zinc-blende GaAs (F-43m), interstitial Ta, charge +1, spin 1, about C3v symmetry, nucleus: As with 4 Ga at 2.47 to 2.55 Å and 1 Ta at 2.83 Å, 2.83 Å from the atom with the most spin, mean of 3 alike by DD-PBE0 on HSE06 geometries => ⁷⁵As nuclear quadrupole coupling constant 18.2 MHz, spin density integrated over the atom's Voronoi cell 0.097 electrons